LAK on r²SCAN geometries predicts that the nearest metal to an H on metal at an O vacancy holding two H (charge 0) in a-InGaZnO<sub>4</sub> (cooling rate 3 K/ps) (remark: such values missed their lab check, which had only other elements; a learned potential made the glass; some sites include a lasting rearrangement of the glass) has an unsigned ¹¹⁵In QCC (C_Q), avg. of 5 In sites of 287 MHz, a smallest absolute ¹¹⁵In quadrupole coupling constant C_Q among 5 sites where the atom is In of 154 MHz, a ¹¹⁵In C_Q magnitude (max. of 5 In sites) of 397 MHz and a 1σ dispersion in the magnitude of C_Q (e²qQ/h) for ¹¹⁵In over 5 indium sites of 100 MHz.